When HfVSb (I4/mmm) is calculated with r²SCAN, the nearest neighbours (V–Sb) is 2.77 Å and the nearest neighbours (Hf–Sb) is 2.88 Å.

We ran r²SCAN+U on Ca2FeTa2O8 (C2/c) and found that its electron mass (at 5° from c) is 2.9 m_e, its electron mass (along b) is 4.2 m_e and its electron mass (at 5° from the normal to the bc plane) is 8.3 m_e.

We ran r²SCAN on LaYSc6 (P-6m2) and found that its electrons per atom (filled shells, Sc 3d) is 1.8 and its band centre from the Fermi level (filled shells, Sc 3d) is -0.86 eV.

We ran r²SCAN on Fe4PdAl5 (P4/mmm) and found that its elastic constant (C11) is 175 GPa, its elastic constant (C12) is 78.3 GPa, its elastic constant (C13) is 100 GPa, its elastic constant (C33) is 228 GPa, its elastic constant (C44) is 112 GPa and its elastic constant (C66) is 134 GPa.

We ran r²SCAN on TiFeAl (Pnma) and found that its states at the Fermi level is 0.44 per eV per atom.

When Y2ZnAl (P4/mmm) is calculated with r²SCAN, the bulk modulus is 66 GPa.

When La6As3Se2S (C2/m) is calculated with r²SCAN+rVV10, the resistivity times mean free path along worst axis is 22.9 ×10⁻¹⁶ Ω m².

When Rb2KZnF6 (I4/m) is calculated with r²SCAN, the quadrupole coupling size (K) is 0.491 MHz, the highest NQR line (K) is 0.245 MHz, the field gradient Vzz (Zn) is -4.33 ×10²¹ V/m², the field gradient's asymmetry (Zn) is 0.00, the quadrupole coupling size (Zn) is 12.8 MHz and the highest NQR line (Zn) is 3.84 MHz.